First-principles data

* MgZnO2 (P4/nmm): revM11 computed energy gap 9.87 eV [experiment: Mg0.5Zn0.5O (alloy): band gap = 4.5 eV (film, metastable solid solution)]